Calculated properties

Compound  System  Theory  Remark  E(+4/0) − E_V, with E_V of amorphous La2O3 [eV]
defect complex V_O + 2 H near the heterointerface of an amorphous La2O3 film on amorphous SiO2  1.6 Å deep in a-SiO2, measured from interface 1  DFT-HSE06  one site in one model; the passivant doesn't stay bonded at the defect; the defect moves or rebonds away from this site; an unsure charge correction; its depth differs with its charge; this method missed its lab check  2.80